| compound | symmetry | system | theory | remark | result |
|---|---|---|---|---|---|
| oxidative attack of H2O2 on the Ge–Te bond of the GeH2(OH)–TeGeH3 cluster model of GeTe in water | - | 1 M etchant, +3 explicit H2O, multi-step oxidation | B3LYP-D4/C-PCM | this method missed its lab check; B3LYP-D4 and ωB97M-V disagree, so the saddle may be misplaced | free energy rise between the two structures that determine the ωB97M-V barrier (25 °C) 74.2 kJ/mol |
| intermediate in the aqueous oxidation of the Si-C bond of Si(OH)3-CH3 (a cluster model of a low-k organosilicate) by H2O2 | - | 3 further explicit waters, etchant at 1 mol/L, multistep oxidation; at this point: adduct | ωB97M-V/SMD//B3LYP-D4 | - | Wiberg index of the scissile Si–C bond to the leaving group 0.76; IAO partial charge of the central Si 1.77 e; net atomic charge of the leaving C from IAO population analysis -0.92 e |
| CaCu2Sn2 | C2/m | r²SCAN geometry, b < c < a setting | r2SCAN + Boltzmann transport with a constant mean free path | this method missed its lab check | orientation-averaged normal Hall coefficient at 295 K (low field, negative for n-type conduction) 2.31 ×10⁻¹⁰ m³/C |
| bare Ru(0001) slab | - | reaction C4H7O* + H2O → butanal + OH* at a full inhibitor layer of butanal (bound by butanal → C4H7O* + ½ H2; 3.8 per nm²), 1.57 nm² surface unit cell, gas-phase pressure of 10 Pa | transition-state theory on rev-vdW-DF2//r2SCAN+rVV10 | r2SCAN+rVV10 missed its lab check on layers' densities and losses; includes a rearrangement of the surface; the loss may only thin the layer | base-10 logarithm of the per-site net rate in s⁻¹ at 150 °C, assuming no competing reactions -1.1; base-10 logarithm of the per-site net rate in s⁻¹ at 250 °C, assuming no competing reactions -0.8; base-10 logarithm of the per-site net rate in s⁻¹ at 350 °C, assuming no competing reactions -0.6; base-10 logarithm of the per-site net rate in s⁻¹ at 450 °C, assuming no competing reactions -0.4 |
| amorphous SiO2 with 4.1 OH per nm² | - | reaction O-H* + Hf(NMe2)4 → O-Hf(NMe2)3* + HNMe2 (Hf(NMe2)4 = tetrakis(dimethylamido)hafnium) at a full inhibitor layer of benzotriazole (bound by benzotriazole + OH* → C6H4N3* + H2O; 2.1 per nm²), 1.45 nm² cell, gas at 10 Pa | transition-state theory on r2SCAN+rVV10 | not checked against measurements; one patch of a glass that a learned potential made; the slab has a lower form; with estimated vibrations | log10 of the first-order rate constant for desorption of the gaseous product in s⁻¹ at 250 °C 10.7; log10 of the probability of reaction per gas-surface collision at 250 °C -5.9 |
| gas-phase dissociative electron attachment e⁻ + 1-C6H12 → CH3CH2CH2CHCHCH2 + H⁻ | - | parent molecule: 1-hexene | B2GP-PLYP-D3(BJ)//ωB97X-D3(BJ) | not checked against measurements | thermochemical threshold at 0 K 3.01 eV |
| 4H-SiC | - | nickel atom occupying a silicon lattice site (Ni_Si), global-minimum configuration found for each charge state | DFT-r2SCAN | not checked against measurements | trace of the relaxation volume tensor for q = -2, E_F at the VBM 4.1 Å³; relaxation volume in charge state -2 with the Fermi level at the conduction band minimum 3.4 Å³; sensitivity of the defect formation energy to biaxial tensile strain in the (001) plane, charge state -2, electron chemical potential at the VBM 0 meV/%; strain derivative of the defect formation energy under uniaxial tension along [100], charge state -2, Fermi level at the VBM 0 meV/% |
| gas-phase dissociative electron attachment e⁻ + TeHMe → TeMe⁻ + H | - | - | PBE0-D3(BJ)//ωB97X-D3(BJ) | not checked against measurements | thermochemical threshold at 0 K 1.02 eV |
| elementary step CH3NH2* → CH3NH* + H* on the NbSi2(10-12) surface | - | - | non-spin-polarized r2SCAN+rVV10//rev-vdW-DF2 in VASP | the same calculation in rev-vdW-DF2 missed its lab check; these minima needn't be the lowest | forward energy barrier measured from the nearest reactant-side minimum along the reaction path 0.951 eV; reverse activation barrier from the local minimum immediately after the transition state 0.698 eV |
| β-Si3N4 | - | germanium atom occupying a silicon lattice site (Ge_Si), charge-neutral | DFT-PBEsol | - | on-site force constant of Ge along the softest direction 28.9 eV/Å²; intermediate principal on-site spring constant k_mid of germanium 32.6 eV/Å²; on-site force constant of Ge along the stiffest direction 36.1 eV/Å² |
| zinc-blende SiGe | - | nitrogen atom occupying a silicon lattice site (N_Si), ordered alloy, lowest-energy configuration for each charge state | DFT-HSE06 | not checked against measurements | defect level E(+1/0) − E_v, hydrostatic strain with ΔV/V₀ = -1.5% 0.496 eV; defect level E(+1/0) − E_v, hydrostatic strain with ΔV/V₀ = +1.5% 0.489 eV; charge transition level ε(+1/0) relative to the VBM at -2% biaxial strain in the (001) plane, most favorable defect orientation 0.388 eV; charge transition level ε(+1/0) relative to the VBM at +2% biaxial strain in the (001) plane, most favorable defect orientation 0.304 eV; thermodynamic transition level (+1/0) relative to the valence band maximum, uniaxial stress along [110] giving -1% strain, energetically preferred orientation 0.420 eV; thermodynamic transition level (+1/0) relative to the valence band maximum, uniaxial stress along [110] giving +1% strain, energetically preferred orientation 0.447 eV |
| gas-phase ion-pair formation e⁻ + W(C2Me2)(CO)4 → W(CO)4⁻ + MeC≡CMe⁺ + e⁻ | - | C2Me2: 2-butyne | B2GP-PLYP-D3(BJ)//ωB97X-D3(BJ) | not checked against measurements | thermochemical threshold at 0 K 9.89 eV |